Formula; Space group; Method; Mean Cu Bader volume [Å3]; Mean Ag Bader volume [Å3]; Mean Au Bader volume [Å3]
Au₄Ag₂Cu₃; C2/m; r2SCAN; 11.7; 15.3; 18.5